When Mo₄S₃Te₂Se₃ (Pm, #6) is calculated with PET-OMat-S (machine-learned potential) (remark: doubtful: it includes the strain energy of another functional's geometry), the E_mix (ref. Mo₄S₃Te₅ and Mo₄S₃Se₅, both Pm) is 3.126 meV atom⁻¹.

When Mo₄S₃Te₄Se (Pm, #6) is calculated with PET-OMat-S (machine-learned potential) (remark: doubtful: it includes the strain energy of another functional's geometry), the E_mix (ref. Mo₄S₃Te₅ and Mo₄S₃Se₅, both Pm) is 9.378 meV atom⁻¹.